Simulation summary

dissociation of CH2CCH* into CHCCH* and H* on Si-terminated hexagonal MoSi2(10-11); r2SCAN+rVV10//rev-vdW-DF2 (remark: not checked against measurements); reaction energy (each species adsorbed separately) -0.24 eV
the aqueous cleavage of the Sb-O bond of Sb(OH)2-OSb(OH)2 (a cluster model of the native oxide of a III-V compound of Sb) by H3PO4, 3 further explicit waters, etchant at 1 mol/L, associative path; r2SCAN-D4/SMD//B3LYP-D4 (remark: this method missed its lab check; no saddle was found, so a constrained structure stands in for it); Gibbs energy of the second transition state relative to the separated reactants (Sb-O breaks, 25 °C) 3.1 kJ/mol